crystal	space group	case	method	remark	result
Cd2Zn3Te5	I-4m2	+1.2% shear strain between [100] and [001]	r²SCAN	-	E_strain 0.362 meV/atom; stress in shear 0.311 GPa
Ba₂AuN	R3̄m	-	MACE-MPA-0 (machine-learned potential)	without LO-TO splitting	highest phonon wavenumber at q = 0 (without LO–TO splitting) 276 cm^-1
HfPt₂Ga	P6₃/mmc	-	PET-OMAD-S (machine-learned potential)	-	lowest ω_opt(Γ) (< 0 if imaginary) 57.65 cm^-1
ZnAl₂S₄	R3̄m	-	HSE06+D3(BJ)	without LO-TO splitting	highest phonon wavenumber at q = 0 (without LO–TO splitting) 610 cm^-1
NiCoO2	R-3m	+2.4% biaxial strain in the (0001) plane	r²SCAN	-	DOS near E_F (about ±0.2 eV) 0.207 states/eV per atom; mean Fermi velocity ⟨v_F⟩ 4.052 10⁵ m/s; E_strain 11.63 meV/atom; mean biaxial stress (tension positive) 7.931 GPa
SrZnGaGe2	I-4m2	on the lattice of SrMgGaGe2	PBEsol	-	DOS near E_F (about ±0.2 eV) 0.355 states/eV per atom; directionally averaged bare plasma frequency 4.957 eV; basal-plane Drude plasma energy ħω_p 4.407 eV; c-axis Drude plasma frequency 5.906 eV; ρ_0λ averaged over transport directions 16.40 10⁻¹⁶ Ω m²; ρλ perpendicular to the c-axis 19.77 10⁻¹⁶ Ω m²
Ag2SnPbBr6	Cm	+2% biaxial strain in the (001) plane	r²SCAN	-	lowest ω_opt(Γ) (< 0 if imaginary) 16.42 cm^-1; ε_∞ (isotropic average) 3.918; static refractive index n(0) averaged over directions 1.979
Ba₂CrTeO₆	Fm3̄m	-	HSE06	-	lowest ω_opt(Γ) (< 0 if imaginary) 121.7 cm^-1